## Au2/Ir(111), not reacted with the substrate
r2SCAN+rVV10 results
remark: this method missed its lab check
energy of the heaped or upright form less the flat-lying form: 1.57 eV

## a 4-atom Ru cluster on monolayer 1T-SnS2, unreacted with the surface
rev-vdW-DF2 results
remark: the same calculation in r2SCAN+rVV10 missed its lab check; rests on an intact structure that is metastable against reacting with the surface; the flat form isn't level
energy of the heaped or upright form less the flat-lying form: 1.75 eV